Calculated properties

When a neutral V-on-Al antisite (14-fold site) in V2Al3 [C2/m] (30-atom cell, V-rich) is calculated with MS-B86bl (remark: doubtful: it includes the strain energy of another functional's geometry), the formation energy is 0.22 eV.
When the Pd_La (q = 0) defect (8-fold site) in PdLa₂Ge₂ [C2/m] (vs. pure elements, 30 atoms/cell) is calculated with HSE06 (remark: doubtful: it includes the strain energy of another functional's geometry), the formation energy is 1.84 eV.
When the V_Au (q = 0) defect (site 3 of 3) in Au₄Ba₃ [R3̄] (28-site supercell, μ_Au at the Au-rich limit) is calculated with HSE06 (remark: doubtful: it includes the strain energy of another functional's geometry), the formation energy is 0.96 eV.
We ran MS-B86bl on the V_Si (q = 0) defect in PdTi₂Si₂ [P4/mbm] (vs. pure elements, 30 atoms/cell) (remark: doubtful: it includes the strain energy of another functional's geometry) and found that its formation energy is 2.46 eV.
We ran PBEsol on the V_Pt (q = 0) defect in pyrite-type PtP₂ (24-site supercell, μ_P at the P-rich limit) and found that its formation energy is 3.94 eV.
When a neutral Ti-on-W antisite (next to 8 W) in TiW3 [Fm-3m] (32-atom cell, W-rich) is calculated with r2SCAN, the formation energy is 0.91 eV.
When the V_Sr (q = 0) defect (12-fold site) in Sr₈BaAs₆ [R3̄] (vs. pure elements, 30 atoms/cell) is calculated with r2SCAN (remark: doubtful: it includes the strain energy of another functional's geometry), the formation energy is 2.96 eV.
We ran rMS-RPBEl on the Ir_V (q = 0) defect in Ir₂WV [P4/mmm] (vs. pure elements, 32 atoms/cell) (remark: doubtful: it includes the strain energy of another functional's geometry) and found that its formation energy is 0.41 eV.
We ran r2SCAN+D3(BJ)-ATM on a neutral Pd-on-Mg antisite in MgPd4In3 [I4/mmm] (32-atom cell, from the pure elements) and found that its formation energy is 0.92 eV.
We ran HSE06 on the V_Sc (q = 0) defect (next to 10 Al, 2 Sc and 2 Zn) in Al₃ZnSc₂ [Pmm2] (vs. pure elements, 36 atoms/cell) (remark: doubtful: it includes the strain energy of another functional's geometry) and found that its formation energy is 3.05 eV.
When the V_Cd (q = 0) defect (next to 2 S and 2 Se) in Zn₂Cd₃S₃Se₂ [Imm2] (vs. pure elements, 30 atoms/cell) is calculated with PBEsol, the formation energy is 3.05 eV.
When a neutral Ba interstitial in BaZnIn6 [P4/mmm] (32-atom cell, from the pure elements) is calculated with LDA (remark: doubtful: it includes the strain energy of another functional's geometry), the formation energy is 0.37 eV.
We ran r2SCAN on a neutral Se vacancy (next to 1 Ga and 3 Rh) in a sheet of RhGaSe3 (20-atom cell, from the pure elements) and found that its formation energy is 2.61 eV.
When a neutral Rh vacancy in IrRhPd [P-3m1] (54-atom cell, from the pure elements) is calculated with PBEsol (remark: doubtful), the formation energy is 2.03 eV.
We ran r2SCAN on neutral vanadium on the Al site in Al₃VZr₂ [R3̄m] (vs. pure elements, 24 atoms/cell) and found that its formation energy is 0.91 eV.
When the V_Se (q = 0) defect (site 2 of 3) in Pt₄SSe₃Te₄ [Pm] (vs. pure elements, 24 atoms/cell) is calculated with MS1 (remark: doubtful: it includes the strain energy of another functional's geometry), the formation energy is 1.46 eV.
When a neutral In-on-Al antisite (next to 1 As and 3 P) in InAlPAs [Cm] (36-atom cell, from the pure elements) is calculated with SevenNet-0 (machine-learned potential), the formation energy is 0.67 eV.
When the V_Pd (q = 0) defect in Al₄Pd₄Ca₃ [I4̄2m] (vs. pure elements, 33 atoms/cell) is calculated with rMS-RPBEl (remark: doubtful: it includes the strain energy of another functional's geometry), the formation energy is 1.96 eV.
We ran r2SCAN on a neutral Si-on-Sn antisite in SnSi4 [I-4m2] (30-atom cell, Sn-rich) and found that its formation energy is -0.57 eV.
When the V_Cl (q = 0) defect (6-fold site) in CoAc₄Cl₅ [C2/m] (vs. pure elements, 30 atoms/cell) is calculated with r2SCAN+rVV10 (remark: doubtful: it includes the strain energy of another functional's geometry), the formation energy is 4.47 eV.
We ran PBEsol on a neutral Pt vacancy (site 1 of 5) in Sc3TaPt12 [P4/mmm] (32-atom cell, from the pure elements) and found that its formation energy is 2.46 eV.
We ran r2SCAN on the V_Ga (q = 0) defect (site 3 of 7) in Ga₇As₄Sb₃ [Cm] (vs. pure elements, 28 atoms/cell) (remark: doubtful) and found that its formation energy is 2.99 eV.
When the V_H (q = 0) defect (1-fold site) in KH₃Cu₂P₂O₈F₂ [C2/m] (vs. pure elements, 36 atoms/cell) is calculated with r2SCAN, the formation energy is 1.95 eV.
We ran HSE06 on the Nb_Sn (q = 0) defect (site 2 of 2) in Sn₂MoNbS₈ [Pmm2] (vs. pure elements, 24 atoms/cell) (remark: doubtful: it includes the strain energy of another functional's geometry) and found that its formation energy is -3.07 eV.